DFT (r2SCAN) predicts that Cu at the Ga position in wurtzite gallium mononitride (-1 charge state with 1 unpaired e⁻) has a shortest Cu–N interatomic distance of 1.97 Å, a radial force constant of the shortest Cu–N pair of 6.1 eV/Å², an interatomic distance r(Cu–N) to the 2nd through 3rd closest N atoms of 2.03 Å, a bond-stretching force constant between copper and each of its 2nd to 3rd closest nitrogen atoms of 3.2 eV/Å², a 4th shortest Cu–N interatomic distance of 2.04 Å and a Cu–N stretching force constant for the 4th nearest N atom of 3.5 eV/Å².